1. one added water molecule (whole or as two hydroxyls) in amorphous In-Zn oxide (In:Zn = 1:2), at a site beside a void where it rests at charge 0 as two hydroxyls, with O bonded to Zn at 2.07 Å, Zn at 2.09 Å, In at 2.19 Å, and O bonded to Zn at 2.17 Å, In at 2.20 Å, Zn at 2.21 Å: HSE06 (relaxed in HSE06) (remark: a learned potential made the glass; not checked against measurements, and a related check on crystals missed; one site in one model) total energy of the two-hydroxyl configuration minus that of the molecular configuration -0.62 eV
2. Si adatom on ZrSi(111) (CrB prototype, Si/Zr termination), lowest-energy termination, no surface reconstruction: PBEsol (remark: not checked against measurements) effective formation energy (stoichiometric bulk reference, 300 °C) 0.37 eV